Calculated properties

We ran DFT (PBEsol) on Ga₅NPAs₃ (space group Cm) and found that its θ_D^el is 375.9 K.
When barium titanium tin oxide (Ba₂TiSnO₆) (space group Fm3̄m) is calculated with DFT (PBEsol), the θ_D^el is 547.3 K.
We ran MACE-MPA-0 (machine-learned potential) on Y10FeNiTe8 (space group P4/m) and found that its θ_D^el is 243.0 K.
We ran HSE06 hybrid DFT on Ca3Y3P3Te2S (space group Cm) and found that its θ_D^el is 354.6 K.
We ran HSE06 hybrid DFT on K3Rb2AuO2Te (space group P-4m2) and found that its θ_D^el is 175.3 K.
When intermetallic Ca₄Ir₄Ru₃Au (space group P2/m) is calculated with PET-OMat-S (machine-learned potential), the θ_D^el is 261.0 K.
When vanadium iron sulfide (VFe₂S₄) (space group Pm) is calculated with PET-OMat-S (machine-learned potential), the θ_D^el is 338.2 K.
We ran MACE-MPA-0 (machine-learned potential) on intermetallic Mg₂Au₃AgHg₃ (space group Cm) and found that its θ_D^el is 125.5 K.
We ran DFT (PBEsol) on Sc₄Sb₃S (space group Cmmm) and found that its θ_D^el is 338.2 K.
We ran PET-MAD-S 1.6 (machine-learned potential) on NaLiCaMgBr₆ (space group R3) and found that its θ_D^el is 207.7 K.
We ran r2SCAN meta-GGA on intermetallic Ti₃Ru₄Al (space group Pmmm) and found that its θ_D^el is 503.9 K.
We ran r2SCAN meta-GGA on BaPbTiSnO₆ (space group Pmmm) and found that its θ_D^el is 499.4 K.
When intermetallic TiPtCoCu (space group P2₁/m) is calculated with PET-OMat-S (machine-learned potential), the θ_D^el is 360.5 K.
When BaCaAl4O8 (space group Pm) is calculated with SevenNet-0+D3(BJ) (machine-learned potential), the θ_D^el is 533.3 K.
When barium aluminum gallium oxide (BaAlGa₃O₇) (space group P6₃) is calculated with HSE06 hybrid DFT, the θ_D^el is 540.2 K.
We ran DFT (PBEsol) on rubidium sodium cadmium oxide (RbNaCdO₂) (space group C2/c) and found that its θ_D^el is 184.5 K.